DFT results

* Ru<sub>2</sub>Ir<sub>7</sub>C (#187): DFT (r2SCAN) reflectance at a wavelength of 58.4 nm from time-dependent density functional theory 31.9 %, reflectance at a wavelength of 30.4 nm from time-dependent density functional theory 2.46 %, 1/α at 58.4 nm (TDDFT) 3.6 nm, 1/α at 30.4 nm (TDDFT) 14.0 nm
* Mg2Si (Pnma): DFT (r2SCAN) reflectance at a wavelength of 58.4 nm from time-dependent density functional theory 1.4 %, reflectance at a wavelength of 30.4 nm from time-dependent density functional theory 0.02 %, 1/α at 58.4 nm (TDDFT) 189.5 nm, 1/α at 30.4 nm (TDDFT) 613.6 nm, optical penetration depth at 30.4 nm divided by that at 58.4 nm 3.2
* Tc<sub>2</sub>Pt<sub>2</sub>B (#156): DFT (LDA) reflectance at a wavelength of 58.4 nm from time-dependent density functional theory 32.2 %, reflectance at a wavelength of 30.4 nm from time-dependent density functional theory 1.85 %, 1/α at 58.4 nm (TDDFT) 4.2 nm, 1/α at 30.4 nm (TDDFT) 9.8 nm
* potassium tribromide (#62): DFT (r2SCAN) reflectance at a wavelength of 58.4 nm from time-dependent density functional theory 4.9 %, reflectance at a wavelength of 30.4 nm from time-dependent density functional theory 0.49 %, 1/α at 58.4 nm (TDDFT) 12.9 nm, 1/α at 30.4 nm (TDDFT) 83.6 nm, optical penetration depth at 30.4 nm divided by that at 58.4 nm 6.5
* Ac<sub>4</sub>MgAlSi<sub>6</sub> (#194): DFT (r2SCAN) reflectance at a wavelength of 58.4 nm from time-dependent density functional theory 2.9 %, reflectance at a wavelength of 30.4 nm from time-dependent density functional theory 0.35 %, 1/α at 58.4 nm (TDDFT) 16.4 nm, 1/α at 30.4 nm (TDDFT) 130.7 nm, optical penetration depth at 30.4 nm divided by that at 58.4 nm 8.0
* cesium tribromide (#62): DFT (r2SCAN) reflectance at a wavelength of 58.4 nm from time-dependent density functional theory 7.1 %, reflectance at a wavelength of 30.4 nm from time-dependent density functional theory 0.32 %, 1/α at 58.4 nm (TDDFT) 12.9 nm, 1/α at 30.4 nm (TDDFT) 117.2 nm, optical penetration depth at 30.4 nm divided by that at 58.4 nm 9.1